Relaxed structures from a DFT study of C on Si's site near the interface of nitrided SiO2 on the polar faces of 4H-SiC

They can include metastable forms and reference structures, such as a clean host or a free molecule. Learned potentials proposed many of the starting structures, and made any amorphous part.

A periodic cell (C84H3N13O62Si121), relaxed in r2SCAN:
283
Lattice="11.0972 0 0 -0.4268 11.089 0 -0.4669 -0.38 26.8402" pbc="T T T"
C 8.017 0.653 0.564
C 2.074 2.137 0.708
C 3.125 7.39 0.684
C 10.134 2.891 0.799
C 6.268 6.534 0.771
N 5.049 1.422 0.934
C 1.165 5.066 0.854
N 5.455 9.581 0.89
N -0.314 10.929 0.915
N 7.074 3.6 0.979
N 4.173 4.338 0.97
N 9.119 5.747 0.99
N 8.431 8.706 1.044
N 2.581 10.397 0.957
Si 10.778 6.367 1.22
C -0.208 9.616 1.182
Si 9.733 1.106 1.316
Si 4.968 7.893 1.294
Si 7.167 9.975 1.313
Si 1.751 0.454 1.397
Si 6.704 1.91 1.369
Si 3.787 2.647 1.362
Si 0.762 3.361 1.425
Si 8.749 4.099 1.436
Si 5.819 4.793 1.441
Si 2.868 5.56 1.417
Si 8.006 7.03 1.445
Si 1.928 8.83 1.397
Si 4.241 10.815 1.389
C 9.844 8.69 1.605
C 9.718 1.097 3.204
C -0.121 6.313 3.203
C 4.987 7.782 3.208
C 2.005 8.542 3.249
C 10.078 9.174 3.204
C 7.14 10.019 3.222
C 1.608 0.399 3.263
C 6.735 1.85 3.258
C 3.728 2.603 3.26
C 0.753 3.335 3.286
C 8.838 4.066 3.301
C 5.852 4.825 3.307
C 2.873 5.582 3.284
C 7.966 7.019 3.312
C 4.179 10.751 3.274
Si 8.844 10.463 3.849
Si 6.303 0.141 3.907
Si 3.317 0.883 3.912
Si 0.321 1.614 3.887
Si 8.432 2.339 3.892
Si 5.44 3.09 3.906
Si 2.458 3.842 3.905
Si 10.562 4.587 3.87
Si 7.555 5.304 3.935
Si 4.576 6.067 3.901
Si 1.568 6.803 3.862
Si 9.69 7.483 3.904
Si 6.703 8.278 3.877
Si 3.727 9.024 3.882
Si 0.707 9.742 3.862
C 6.289 0.134 5.801
C 3.301 0.873 5.799
C 0.308 1.607 5.776
C 8.43 2.337 5.784
C 5.442 3.086 5.794
C 2.455 3.835 5.79
C 10.558 4.576 5.772
C 7.559 5.307 5.812
C 4.582 6.061 5.792
C 1.583 6.795 5.771
C 9.69 7.517 5.796
C 6.698 8.273 5.783
C 3.717 9.007 5.784
C 0.716 9.739 5.762
C 8.848 10.467 5.755
Si 1.585 0.369 6.396
Si 9.703 1.099 6.396
Si 6.72 1.855 6.423
Si 3.734 2.602 6.415
Si 0.74 3.34 6.395
Si 8.848 4.078 6.398
Si 5.854 4.818 6.425
Si 2.874 5.567 6.403
Si -0.122 6.299 6.404
Si 7.983 7.035 6.422
Si 4.997 7.779 6.423
Si 2.006 8.512 6.408
Si 10.119 9.241 6.41
Si 7.138 9.988 6.413
Si 4.151 10.729 6.424
C 1.589 0.36 8.278
C 9.698 1.096 8.275
C 6.715 1.859 8.311
C 3.738 2.602 8.293
C 0.741 3.334 8.281
C 8.838 4.082 8.275
C 5.851 4.817 8.314
C 2.88 5.561 8.288
C -0.125 6.302 8.286
C 7.986 7.037 8.316
C 4.997 7.773 8.315
C 2.008 8.508 8.313
C 10.124 9.251 8.306
C 7.135 9.988 8.307
C 4.146 10.724 8.318
Si -0.11 -0.114 8.935
Si 7.994 0.623 8.938
Si 5.004 1.365 8.943
Si 2.038 2.076 8.886
Si 10.101 2.832 8.866
Si 7.139 3.59 8.936
Si 4.147 4.326 8.948
Si 1.169 5.09 8.89
Si 9.276 5.798 8.932
Si 6.277 6.542 8.949
Si 8.418 8.764 8.944
Si 3.29 7.276 8.955
Si 0.298 8.015 8.951
Si 5.427 9.49 8.951
Si 2.435 10.23 8.954
C 2.049 2.063 10.749
C 10.093 2.83 10.718
C -0.104 -0.104 10.843
C 7.994 0.628 10.836
C 4.998 1.362 10.839
C 7.145 3.593 10.833
C 1.171 5.101 10.754
C 9.278 5.795 10.837
C 6.28 6.54 10.845
C 8.42 8.773 10.839
C 4.151 4.325 10.86
C 3.283 7.266 10.866
C 0.285 8.012 10.863
C 5.42 9.48 10.852
C 2.428 10.224 10.868
Si 0.738 3.329 11.158
Si 9.716 1.138 11.442
Si 6.706 1.868 11.447
Si 8.872 4.059 11.443
Si 7.996 7.041 11.444
Si 1.595 0.389 11.505
Si 3.709 2.596 11.466
Si 5.87 4.817 11.484
Si 2.849 5.537 11.496
Si -0.115 6.271 11.494
Si 4.99 7.747 11.499
Si 1.989 8.49 11.495
Si 10.124 9.274 11.482
Si 7.126 9.994 11.462
Si 4.145 10.721 11.468
C 0.74 3.323 12.883
C 9.731 1.165 13.342
C 6.689 1.878 13.317
C 8.003 7.052 13.31
C 3.693 2.605 13.378
C 8.907 4.044 13.364
C 5.909 4.826 13.401
C 2.83 5.499 13.438
C 4.973 7.718 13.424
C 1.972 8.48 13.382
C 10.117 9.306 13.395
C 7.116 10.003 13.35
C 4.141 10.707 13.36
C 1.597 0.411 13.5
C -0.122 6.247 13.453
Si 0.364 1.833 13.908
Si 8.412 2.353 13.934
Si 2.218 3.73 13.899
Si -0.369 4.377 13.91
Si 7.668 5.324 13.934
Si 3.688 8.978 13.94
Si 6.26 0.154 13.955
Si 3.338 0.882 14.015
Si 5.427 3.121 13.997
Si 9.681 7.577 13.967
Si 6.704 8.258 13.981
Si 8.809 10.549 13.955
Si 4.557 5.958 14.065
Si 1.572 6.727 14.097
Si 0.722 9.739 14.08
C 0.74 3.294 15.205
O 7.962 5.444 15.55
H 6.716 8.25 15.462
O 3.642 0.962 15.642
O 8.393 2.187 15.575
O 3.491 8.94 15.566
O 8.559 10.735 15.592
N 6.306 0.403 15.701
O 4.558 5.675 15.707
N 9.51 7.769 15.681
N 5.379 3.096 15.76
N 0.739 9.426 15.83
N 1.639 6.793 15.881
Si 7.927 0.75 16.205
Si 5.061 1.458 16.303
H 0.724 3.268 16.294
Si 2.137 8.438 16.308
Si 8.996 6.311 16.445
Si 5.017 4.488 16.741
O 10.37 5.44 16.719
Si -0.62 8.773 16.709
Si 0.618 6.256 17.202
O 6.133 5.156 17.722
O 0.034 7.687 17.741
O 7.919 0.867 17.785
O 3.92 3.925 17.841
O 8.235 6.755 17.771
O 2.591 8.434 17.837
O 9.752 9.685 17.833
O 4.909 1.509 17.921
Si 6.88 6.337 18.532
O 1.156 5.661 18.639
O 5.961 7.667 18.674
O 0.3 0.634 18.824
Si 4.005 2.585 18.765
O 2.523 1.987 18.992
Si 10.016 10.465 19.22
Si 7.628 0.383 19.29
O 6.039 10.331 19.332
Si 2.478 8.851 19.379
O 2.097 10.422 19.413
Si 1.73 0.735 19.587
Si 5.547 8.822 19.734
O 9.016 -0.233 19.801
O 7.424 5.804 19.953
Si 0.661 6.388 20.049
O 3.961 8.759 20.003
O 10.118 6.229 20.108
O 1.438 7.835 20.113
O 7.414 1.73 20.154
O 4.645 2.803 20.224
O -0.376 9.793 20.557
Si 8.798 5.518 20.763
O 8.932 3.889 20.877
O 6.253 8.413 21.123
O 1.398 0.859 21.184
Si 7.925 2.704 21.358
O 1.112 5.682 21.444
Si 5.139 2.619 21.749
Si 0.196 10.659 21.831
O 6.557 3.388 21.919
O 7.56 10.427 22.144
O 5.452 1.08 22.172
O 8.584 6.128 22.237
O 8.648 1.822 22.517
Si 6.594 9.185 22.484
O 3.986 3.134 22.743
O 10.504 0.013 22.771
O 1.243 9.895 22.807
Si 8.951 0.302 22.999
Si 1.27 5.799 23.044
O 5.27 9.773 23.196
O 2.356 6.931 23.438
O 7.339 8.167 23.448
Si 5.268 0.203 23.519
O 1.824 4.378 23.546
Si 7.738 6.614 23.507
O 6.396 5.72 23.683
O 3.704 0.221 23.835
O -0.06 6.157 23.884
Si 3.183 3.674 24.025
Si 2.027 10.36 24.155
O 8.613 -0.063 24.562
O 4.574 7.328 24.724
O 6.122 0.763 24.799
O 4.187 4.696 24.775
Si 5.29 5.873 24.841
O 8.642 6.553 24.822
Si 2.978 7.536 24.792
O 2.562 9.07 24.941
O 2.652 2.532 25.041
O 1.522 0.129 25.148
O -0.061 2.099 25.22
Si 10.071 5.936 25.169
O 8.236 2.265 25.365
O 9.854 4.343 25.354
Si 7.587 0.767 25.521
Si 1.44 1.66 25.678
Si 9.7 2.819 25.813
O 2.468 6.738 26.121
O 6.104 5.876 26.229
O -0.502 6.672 26.521
H 0.805 4.633 26.606

A periodic cell (C84H3N13O62Si121, charge -1, net moment 1 μB), relaxed in r2SCAN:
283
Lattice="11.0972 0 0 -0.4268 11.089 0 -0.4669 -0.38 26.8402" pbc="T T T"
C 8.014 0.654 0.601
C 2.082 2.118 0.731
C 3.217 7.36 0.749
C 10.117 2.979 0.794
C 1.262 5.048 0.824
C 6.337 6.572 0.767
N 11.072 0.13 0.872
N 5.032 1.402 0.945
N 9.219 5.821 0.949
N 5.48 9.578 0.918
N 7.105 3.62 0.981
N 4.221 4.331 0.989
Si -0.142 6.379 0.955
N 2.477 10.31 0.989
N 8.622 8.771 1.124
C 0.031 8.285 1.208
Si 9.803 1.149 1.314
Si 5.014 7.895 1.325
Si 1.569 0.405 1.375
Si 6.707 1.909 1.365
Si 3.783 2.63 1.368
Si 0.769 3.362 1.414
Si 8.797 4.161 1.42
Si 5.864 4.801 1.447
Si 2.939 5.545 1.439
Si 8.092 7.055 1.435
Si 1.938 8.678 1.444
Si 7.204 10.016 1.364
Si 4.173 10.786 1.388
C 9.968 8.986 1.72
C 9.688 1.157 3.241
C -0.105 6.322 3.24
C 5.003 7.795 3.238
C 10.081 9.282 3.195
C 1.593 0.407 3.284
C 6.727 1.877 3.263
C 3.728 2.615 3.272
C 0.751 3.354 3.289
C 8.842 4.112 3.299
C 5.866 4.849 3.318
C 2.887 5.588 3.307
C 7.984 7.05 3.307
C 2.025 8.54 3.31
C 7.136 10.041 3.254
C 4.164 10.758 3.28
Si 6.286 0.168 3.906
Si 3.298 0.892 3.905
Si 0.305 1.631 3.89
Si 8.426 2.381 3.896
Si 5.437 3.11 3.906
Si 2.455 3.851 3.908
Si 10.569 4.623 3.873
Si 7.567 5.332 3.935
Si 4.585 6.081 3.917
Si 1.566 6.804 3.888
Si 9.714 7.497 3.901
Si 6.713 8.3 3.89
Si 3.732 9.035 3.906
Si 0.73 9.772 3.882
Si 8.828 10.533 3.879
C 6.286 0.16 5.808
C 3.301 0.893 5.806
C 0.307 1.632 5.792
C 8.42 2.374 5.798
C 5.441 3.113 5.802
C 2.454 3.853 5.802
C 10.557 4.593 5.79
C 7.565 5.339 5.82
C 4.588 6.081 5.809
C 1.595 6.81 5.803
C 9.697 7.559 5.799
C 6.705 8.297 5.797
C 3.726 9.028 5.809
C 0.72 9.759 5.784
C 8.846 10.502 5.78
Si 1.585 0.394 6.401
Si 9.7 1.136 6.402
Si 6.718 1.884 6.426
Si 3.734 2.621 6.415
Si 0.738 3.362 6.402
Si 8.85 4.105 6.406
Si 5.86 4.841 6.428
Si 2.878 5.583 6.414
Si -0.116 6.32 6.403
Si 7.989 7.064 6.424
Si 5.003 7.8 6.433
Si 2.011 8.53 6.42
Si 10.121 9.276 6.42
Si 7.137 10.017 6.42
Si 4.151 10.753 6.431
C 1.59 0.383 8.289
C 9.696 1.124 8.287
C 6.713 1.882 8.322
C 3.739 2.623 8.301
C 0.742 3.357 8.295
C 8.837 4.107 8.289
C 5.855 4.839 8.323
C 2.883 5.58 8.303
C -0.127 6.327 8.293
C 7.989 7.061 8.324
C 5 7.794 8.328
C 2.01 8.531 8.329
C 10.124 9.277 8.318
C 7.133 10.012 8.318
C 4.147 10.748 8.33
Si -0.111 -0.087 8.939
Si 7.993 0.648 8.943
Si 5.003 1.387 8.948
Si 2.039 2.099 8.89
Si 10.101 2.857 8.873
Si 7.14 3.612 8.942
Si 1.169 5.113 8.893
Si 9.277 5.822 8.937
Si 8.418 8.789 8.948
Si 4.149 4.346 8.953
Si 6.279 6.563 8.952
Si 3.292 7.297 8.96
Si 0.298 8.038 8.954
Si 5.426 9.513 8.957
Si 2.434 10.254 8.959
C 10.091 2.852 10.727
C -0.105 -0.08 10.85
C 7.993 0.649 10.845
C 4.997 1.383 10.848
C 2.048 2.085 10.757
C 7.144 3.613 10.843
C 1.169 5.122 10.76
C 9.277 5.816 10.845
C 8.419 8.794 10.845
C 4.151 4.344 10.867
C 6.279 6.56 10.852
C 3.283 7.287 10.873
C 0.284 8.034 10.869
C 5.418 9.5 10.861
C 2.427 10.246 10.876
Si 0.737 3.351 11.161
Si 9.714 1.16 11.447
Si 8.871 4.079 11.447
Si 7.994 7.062 11.445
Si 1.593 0.411 11.507
Si 6.705 1.888 11.452
Si 3.707 2.616 11.47
Si 5.869 4.836 11.488
Si 2.848 5.557 11.495
Si -0.116 6.292 11.493
Si 4.99 7.766 11.503
Si 1.989 8.513 11.494
Si 10.123 9.297 11.482
Si 7.124 10.014 11.466
Si 4.144 10.743 11.471
C 0.738 3.342 12.887
C 6.688 1.895 13.325
C 8.001 7.07 13.311
C 9.729 1.185 13.351
C 3.689 2.623 13.383
C 8.905 4.062 13.371
C 5.905 4.842 13.408
C 2.826 5.517 13.435
C 4.971 7.734 13.432
C 1.971 8.502 13.383
C 10.115 9.328 13.394
C 7.114 10.021 13.356
C 4.14 10.726 13.364
C 1.594 0.431 13.504
C -0.124 6.267 13.451
Si 0.362 1.853 13.911
Si 8.409 2.371 13.943
Si 2.216 3.751 13.901
Si -0.37 4.397 13.912
Si 7.664 5.343 13.932
Si 3.687 8.998 13.941
Si 6.258 0.171 13.958
Si 3.334 0.899 14.018
Si 5.423 3.135 14
Si 9.681 7.597 13.959
Si 6.703 8.275 13.984
Si 8.807 10.567 13.958
Si 4.55 5.972 14.067
Si 1.572 6.75 14.087
Si 0.719 9.76 14.078
C 0.741 3.315 15.209
O 7.957 5.464 15.546
H 6.718 8.266 15.466
O 3.633 0.97 15.647
O 8.386 2.2 15.586
O 3.491 8.963 15.567
O 8.556 10.75 15.596
N 6.301 0.413 15.705
O 4.528 5.672 15.708
N 9.51 7.79 15.67
N 5.367 3.098 15.761
N 0.734 9.449 15.829
N 1.64 6.82 15.867
Si 7.922 0.76 16.213
Si 5.053 1.462 16.309
H 0.726 3.289 16.298
Si 2.133 8.463 16.302
Si 8.998 6.334 16.428
Si 5 4.485 16.737
O 10.368 5.456 16.691
Si -0.622 8.787 16.704
Si 0.618 6.27 17.172
O 6.141 5.152 17.677
O 8.24 6.788 17.75
O 0.028 7.692 17.729
O 7.91 0.863 17.794
O 2.576 8.467 17.832
O 9.744 9.69 17.83
O 4.904 1.509 17.927
O 3.924 3.923 17.86
Si 6.897 6.312 18.501
O 1.175 5.652 18.582
O 5.968 7.631 18.672
O 0.321 0.617 18.816
Si 4.011 2.582 18.788
O 2.53 1.983 19.025
Si 10.024 10.459 19.22
Si 7.632 0.372 19.302
O 6.058 10.302 19.336
Si 2.478 8.848 19.384
O 2.114 10.421 19.461
Si 1.731 0.729 19.616
Si 5.557 8.791 19.728
O 9.03 -0.225 19.805
O 7.475 5.686 19.859
Si 0.714 6.34 20.02
O 3.968 8.733 19.984
O 10.175 6.159 20.148
O 1.439 7.815 20.092
O 7.42 1.719 20.165
O 4.66 2.796 20.242
O -0.372 9.775 20.547
Si 8.812 5.473 20.751
O 8.963 3.852 20.944
O 6.249 8.357 21.112
O 1.357 0.853 21.201
O 1.299 5.591 21.331
Si 7.936 2.668 21.393
Si 5.155 2.607 21.772
Si 0.175 10.633 21.842
O 6.573 3.376 21.93
O 8.443 6.187 22.134
O 7.54 10.363 22.128
O 5.478 1.071 22.187
O 8.624 1.753 22.541
Si 6.543 9.148 22.478
O 10.47 -0.049 22.776
O 4.009 3.112 22.77
O 1.232 9.871 22.799
Si 1.247 5.69 22.947
Si 8.915 0.226 23.021
O 5.2 9.747 23.128
Si 5.243 0.173 23.517
O 1.843 4.321 23.525
O -0.25 5.876 23.493
Si 7.634 6.581 23.455
O 2.14 6.908 23.513
O 7.216 8.129 23.488
O 6.322 5.652 23.655
O 3.673 0.221 23.791
Si 3.181 3.617 24.055
Si 2.016 10.343 24.15
O 8.555 -0.184 24.559
O 4.488 7.258 24.583
O 8.602 6.474 24.71
O 6.091 0.656 24.824
O 4.168 4.635 24.833
Si 5.237 5.843 24.831
Si 2.909 7.503 24.797
Si 9.999 5.722 24.873
O 2.586 9.059 24.914
O 1.518 0.095 25.149
O 2.634 2.481 25.054
O 9.674 4.171 25.103
O -0.067 2.053 25.237
O 8.21 2.13 25.378
Si 7.562 0.651 25.559
Si 1.421 1.611 25.719
Si 9.66 2.734 25.796
O -0.372 6.358 26.129
O 6.073 5.952 26.201
O 2.508 6.748 26.172
H 0.949 4.571 26.583

A periodic cell (C84H3N13O62Si121, charge -2), relaxed in r2SCAN:
283
Lattice="11.0972 0 0 -0.4268 11.089 0 -0.4669 -0.38 26.8402" pbc="T T T"
C 7.991 0.641 0.597
C 2.04 2.083 0.746
C 3.239 7.333 0.731
C 10.132 2.894 0.815
C 6.249 6.469 0.766
N 8.055 8.67 0.79
C 1.23 5.069 0.854
N 5.343 9.601 0.906
N 5.034 1.419 0.96
N 7.104 3.613 0.984
N 4.18 4.289 0.989
N 9.199 5.847 0.967
N 2.524 10.364 0.997
Si -0.147 6.493 1.095
C 0.227 8.48 1.15
N -0.434 10.915 1.15
Si 7.977 7.102 1.343
Si 5.011 7.879 1.293
Si 7.092 9.925 1.251
Si 9.756 1.06 1.378
Si 6.715 1.914 1.371
Si 3.769 2.613 1.385
Si 0.759 3.372 1.429
Si 8.795 4.184 1.417
Si 5.828 4.77 1.435
Si 2.924 5.539 1.433
Si 2.017 8.696 1.352
Si 4.173 10.81 1.414
Si 1.647 0.378 1.452
C 10.589 9.502 1.718
C -0.101 6.338 3.221
C 5.012 7.802 3.221
C 10.129 9.342 3.169
C 7.128 10.052 3.218
C 1.631 0.428 3.331
C 9.689 1.165 3.265
C 6.734 1.886 3.271
C 3.732 2.623 3.289
C 0.754 3.364 3.302
C 8.85 4.12 3.297
C 5.869 4.853 3.313
C 2.893 5.595 3.305
C 7.991 7.078 3.267
C 2.059 8.557 3.275
C 4.174 10.78 3.309
Si 9.724 7.567 3.806
Si 6.729 8.319 3.849
Si 8.822 10.522 3.847
Si 6.307 0.168 3.901
Si 3.327 0.91 3.939
Si 0.317 1.642 3.904
Si 8.427 2.398 3.897
Si 5.448 3.122 3.906
Si 2.462 3.865 3.911
Si 10.57 4.645 3.867
Si 7.581 5.368 3.903
Si 4.596 6.094 3.9
Si 1.581 6.831 3.861
Si 3.749 9.042 3.895
Si 0.771 9.777 3.907
C 6.3 0.173 5.814
C 3.317 0.91 5.833
C 0.316 1.643 5.803
C 8.43 2.387 5.801
C 5.451 3.125 5.807
C 2.462 3.866 5.808
C 10.566 4.61 5.787
C 7.575 5.355 5.804
C 4.596 6.094 5.803
C 1.604 6.827 5.789
C 9.709 7.584 5.752
C 6.713 8.31 5.782
C 3.742 9.04 5.81
C 0.748 9.772 5.804
C 8.854 10.509 5.769
Si 1.6 0.407 6.408
Si 9.704 1.14 6.393
Si 6.728 1.894 6.421
Si 3.746 2.638 6.42
Si 0.745 3.377 6.397
Si 8.856 4.122 6.392
Si 5.873 4.858 6.413
Si 2.887 5.6 6.4
Si -0.114 6.346 6.374
Si 8.005 7.085 6.389
Si 5.019 7.813 6.419
Si 2.031 8.54 6.416
Si 10.132 9.285 6.399
Si 7.148 10.024 6.406
Si 4.169 10.762 6.43
C 1.599 0.396 8.297
C 9.703 1.133 8.286
C 6.722 1.894 8.323
C 3.748 2.638 8.308
C 0.749 3.37 8.296
C 8.845 4.12 8.283
C 5.865 4.852 8.318
C 2.892 5.594 8.298
C -0.119 6.342 8.279
C 8.002 7.074 8.309
C 5.011 7.804 8.325
C 2.023 8.54 8.331
C 10.134 9.288 8.311
C 7.143 10.021 8.316
C 4.158 10.757 8.336
Si -0.104 -0.078 8.932
Si 8.001 0.656 8.935
Si 5.013 1.398 8.945
Si 2.047 2.113 8.889
Si 10.107 2.869 8.864
Si 7.149 3.624 8.933
Si 4.159 4.361 8.945
Si 1.175 5.129 8.88
Si 9.285 5.836 8.921
Si 6.293 6.576 8.939
Si 0.307 8.05 8.943
Si 8.429 8.798 8.935
Si 3.304 7.308 8.954
Si 5.437 9.521 8.951
Si 2.445 10.263 8.956
C 10.098 2.862 10.724
C -0.098 -0.071 10.849
C 8 0.658 10.844
C 5.005 1.393 10.849
C 2.056 2.096 10.759
C 7.151 3.624 10.84
C 1.176 5.134 10.754
C 9.285 5.827 10.838
C 6.29 6.57 10.848
C 8.428 8.803 10.841
C 4.159 4.356 10.865
C 3.293 7.297 10.873
C 0.292 8.044 10.866
C 5.427 9.508 10.861
C 2.435 10.255 10.878
Si 0.743 3.362 11.153
Si 9.72 1.17 11.44
Si 6.713 1.898 11.446
Si 8.878 4.09 11.438
Si 8.003 7.072 11.437
Si 1.6 0.42 11.501
Si 3.715 2.627 11.464
Si 5.877 4.847 11.48
Si 2.855 5.567 11.488
Si -0.109 6.303 11.484
Si 4.999 7.775 11.497
Si 1.996 8.521 11.49
Si 10.13 9.305 11.476
Si 7.133 10.022 11.458
Si 4.152 10.751 11.467
C 0.743 3.352 12.883
C 9.735 1.194 13.349
C 6.695 1.903 13.322
C 8.008 7.078 13.308
C 3.696 2.631 13.381
C 8.911 4.071 13.369
C 5.911 4.85 13.406
C 2.832 5.525 13.432
C -0.119 6.276 13.449
C 4.978 7.741 13.431
C 1.977 8.509 13.383
C 10.122 9.335 13.394
C 7.122 10.029 13.352
C 4.146 10.732 13.364
C 1.6 0.439 13.504
Si 0.368 1.862 13.906
Si 8.415 2.379 13.94
Si 2.222 3.759 13.896
Si -0.365 4.406 13.907
Si 7.669 5.351 13.927
Si 3.694 9.004 13.94
Si 6.266 0.178 13.951
Si 3.341 0.907 14.012
Si 5.43 3.142 13.994
Si 9.686 7.604 13.957
Si 6.71 8.283 13.979
Si 8.815 10.575 13.953
Si 4.555 5.979 14.063
Si 1.575 6.755 14.084
Si 0.726 9.766 14.077
C 0.746 3.325 15.205
O 7.954 5.474 15.545
H 6.727 8.275 15.461
O 3.638 0.976 15.643
O 8.392 2.205 15.586
O 3.495 8.961 15.569
O 8.565 10.756 15.594
N 6.308 0.417 15.7
O 4.529 5.674 15.707
N 9.513 7.797 15.672
N 5.374 3.103 15.759
N 0.742 9.45 15.831
N 1.638 6.817 15.868
Si 7.927 0.764 16.208
Si 5.06 1.465 16.301
H 0.732 3.299 16.294
Si 2.138 8.458 16.302
Si 8.992 6.343 16.43
Si 4.999 4.486 16.734
O 10.359 5.462 16.698
Si -0.616 8.791 16.704
Si 0.614 6.271 17.176
O 6.134 5.156 17.681
O 8.225 6.795 17.75
O 0.03 7.696 17.73
O 7.912 0.858 17.79
O 2.586 8.444 17.833
O 9.754 9.695 17.833
O 4.908 1.505 17.919
O 3.923 3.917 17.855
Si 6.884 6.321 18.505
O 1.161 5.65 18.591
O 5.949 7.635 18.677
O 0.301 0.63 18.836
Si 4.007 2.572 18.779
O 2.525 1.969 19.006
Si 10.016 10.459 19.23
Si 7.62 0.363 19.296
O 6.04 10.301 19.327
Si 2.468 8.835 19.383
O 2.092 10.408 19.43
Si 1.725 0.722 19.612
Si 5.544 8.793 19.741
O 9.011 -0.248 19.802
O 7.451 5.705 19.871
Si 0.684 6.337 20.028
O 3.954 8.737 19.997
O 10.142 6.16 20.122
O 1.427 7.807 20.093
O 7.405 1.707 20.158
O 4.649 2.773 20.235
O -0.377 9.78 20.557
Si 8.793 5.467 20.752
O 8.931 3.841 20.916
O 6.249 8.368 21.117
O 1.381 0.842 21.201
Si 7.913 2.658 21.389
O 1.222 5.593 21.357
Si 5.128 2.573 21.772
O 6.544 3.35 21.929
Si 0.181 10.634 21.853
O 7.561 10.35 22.146
O 5.459 1.036 22.179
O 8.462 6.149 22.154
O 8.615 1.751 22.53
Si 6.569 9.13 22.498
O 3.959 3.059 22.749
O 10.479 -0.025 22.777
O 1.231 9.862 22.806
Si 8.92 0.234 23.035
Si 1.216 5.685 22.98
O 5.231 9.73 23.158
Si 5.25 0.154 23.53
O 1.796 4.285 23.502
Si 7.639 6.536 23.476
O 2.177 6.873 23.489
O 7.258 8.095 23.476
O 6.309 5.628 23.63
O -0.24 5.923 23.6
O 3.679 0.184 23.808
Si 3.138 3.589 24.036
Si 2.019 10.308 24.169
O 8.565 -0.158 24.573
O 4.505 7.239 24.562
O 8.566 6.383 24.747
O 6.099 0.679 24.813
O 4.135 4.614 24.774
Si 5.225 5.807 24.815
Si 2.926 7.464 24.79
O 2.579 9.015 24.915
O 2.599 2.458 25.046
Si 10.005 5.742 24.989
O 1.523 0.054 25.172
O -0.095 1.958 25.245
O 9.793 4.163 25.189
O 8.212 2.158 25.372
Si 7.561 0.675 25.575
Si 1.409 1.574 25.73
Si 9.673 2.708 25.823
O 2.531 6.688 26.148
O 6.028 5.853 26.193
O -0.421 6.437 26.234
H 0.886 4.62 26.608
